Crystal & Case & Functional & Remark & Core-level O 1s binding-energy shift (relative to its element's mean in the defect-free film) [eV] \\
\hline
low-density a-InGaZnO4 (ρ = 5.24 g/cm³) & O atom (neighbours Ga at 1.82 Å (which has 3 O), Zn at 1.86 Å (3 O), In at 2.24 Å (5 O); 2.65 Å from the defect) at an O vacancy holding one H (charge +1; as H on metal; the missing O was bonded to 2 Ga and 2 Zn; nearest metals Ga at 1.8 Å, Ga at 1.9 Å, Zn at 2.6 Å, Zn at 3.3 Å and Zn at 3.6 Å) & r2SCAN ΔSCF & not checked against measurements; a learned potential made the glass; without the cell's charged background, about 0.2 eV higher per unit of positive charge & 0.41 \\